Simulation summary

PBEsol gives the (100) surface of CsTlP2S6 [Imm2] (14.2 Å film) an ionization energy of 5.68 eV.

PBE gives the (110) surface of MoCoSi [F4̄3m] (9.8 Å thick film) a largest spin moment on one atom of 0.011 μB.

PET-OMat-S (machine-learned potential) gives the Se_Te× defect (site 1 of 2) in Ge₇SeTe₆ [R3] (supercell size: 28 atoms, reference: pure elements) a formation energy of -0.19 eV.

PBE predicts that La₂Hf₂O₇ pyrochlore (remark: doubtful: it includes the strain energy of another functional's geometry) has a formation energy of -3.60 eV per atom.